First-principles data

When Cs2Se5Si2 (C2/c) is calculated with r2SCAN+rVV10 shifted to the HSE06 gap, the n (λ = 589 nm, E at 34° to a) is 2.20, the nb(589 nm) is 2.21 and the principal index of refraction at λ = 589 nm with vibration direction 51° from c is 2.22. We ran r2SCAN+rVV10 shifted to the HSE06 gap on Br2S2V (C2/m) and found that its principal index of refraction at λ = 589 nm with vibration direction 32° from c is 2.47, its nb(589 nm) is 2.67 and its n (λ = 589 nm, E at 11° to a) is 2.76. When O8Se2Sm3Ti3 (P21/m) is calculated with r2SCAN+U shifted to the HSE06 gap, the principal index of refraction at λ = 589 nm with vibration direction 24° from c is 2.36, the nb(589 nm) is 2.45 and the n (λ = 589 nm, E at 46° to a) is 2.68. We ran r2SCAN shifted to the HSE06 gap on KCa2PuO6 (R3) and found that its ordinary-ray index of refraction at a wavelength of 589 nm is 2.09 and its index of refraction along c at a wavelength of 589 nm is 2.06. We ran r2SCAN+rVV10 shifted to the HSE06 gap on RbHg2F (Cmcm) and found that its n (E ∥ a, λ = 589 nm) is 3.67, its nb(589 nm) is 2.94 and its index of refraction along c at a wavelength of 589 nm is 4.12. When Ba2LaNbO6 (I4/m) is calculated with r2SCAN shifted to the HSE06 gap, the ordinary-ray index of refraction at a wavelength of 589 nm is 2.10 and the index of refraction along c at a wavelength of 589 nm is 2.12. When BrHgIO2Pb2 (Cm) is calculated with r2SCAN shifted to the HSE06 gap + SOC, the refractive index at 589 nm for light polarized nearly perpendicular to the ab plane is 2.50, the nb(589 nm) is 2.60 and the n (λ = 589 nm, E at 7° to a) is 2.74. When BiCrO5Pa (C2/c) is calculated with r2SCAN+U shifted to the HSE06 gap, the n(589 nm) nearly ⊥ bc is 1.75, the principal index of refraction at λ = 589 nm with vibration direction 4° from c is 1.90 and the nb(589 nm) is 2.42.